formula & space group & case & method & remark & result \\
\hline
intermetallic Ru2Al3 & I4/mmm, no. 139 & Zn replacing Al (ZnAl) (next to 6 Al and 8 Ru), 1/15 substitution & WC & - & D(E) averaged from about 0.4 eV below to about 0.4 eV above EF 0.342 states/eV per atom \\
rock-salt MnO & - & (001) slab, slab thickness = 8.7 Å & optB88-vdW & not the ground state & work function 3.1 eV \\
1H-AlCaSi & - & - & MACE-MPA-0 (machine-learned potential) & - & formation energy -0.4 eV atom⁻¹ \\
intermetallic WMo2 & Fmmm, no. 69 & (010) slab, slab thickness = 8.9 Å & PET-OMat-S (machine-learned potential) & - & surface energy γ 2.9 J m⁻² \\